Calculated properties

DFT-PBEsol run on Ba₂SnTiO₆ (space group Amm2, orthorhombic), neutral barium vacancy defect, 30-atom cell, μi = μi(pure element) (remark: doubtful) finished: formation energy = 9.21 eV
DFT (LDA) run on Na₂SO₄ (V), (001) face, 6.2 Å thick layer finished: calculated smallest direct gap = 4.360 eV
MACE-MPA-0 (machine-learned potential) run on PdNiGe₂ (space group Pmn2₁, orthorhombic) finished: formation energy = -0.34 eV/atom
r2SCAN+rVV10 run on Bi3SbTe6, neutral Te vacancy (site 5 of 6) in a sheet, 20-atom cell (remark: doubtful) finished: ionization potential = 4.83 eV
DFT-PBE run on TiVO₄ (space group Pc, monoclinic), neutral titanium vacancy defect, supercell of 36 atoms finished: density of states within about 0.4 eV of the Fermi level = 0.198 states/eV per atom, spin polarisation near the Fermi level = 62.76 %, net spin moment of the cell = 2 μB, largest spin moment on one atom = 0.576 μB
DFT-PBE run on InGaAsSb (space group R3m, rhombohedral), neutral antimony self-interstitial, supercell of 52 atoms finished: density of states within about 0.4 eV of the Fermi level = 0.137 states/eV per atom
DFT-PBE run on CoNiSi₄ (11-20) surface (space group R-3m, rhombohedral), 5.6 Å thick layer finished: density of states within about 0.2 eV of the Fermi level = 0.571 states/eV per atom
PBE+D3(BJ) run on WMo₂S₆ (space group Cm, monoclinic) finished: volume = 17.2 Å³/atom
r2SCAN+D3(BJ) run on NbWS₄ (space group Cm, monoclinic) finished: mean spacing of the layers = 6.033 Å
hybrid DFT (HSE06) run on NaTiWO4 (space group P3m1) finished: largest spin moment on one atom = 0.404 μB
DFT-PBE run on Ga₄P₂AsSb (space group R3m, rhombohedral) (remark: doubtful: it includes the strain energy of another functional's geometry) finished: formation energy = -0.29 eV/atom
DFT-PBEsol run on NaLi₅P₂ (11-20) surface (space group P3m1, trigonal), 6.5 Å thick layer finished: calculated band gap = 0.94 eV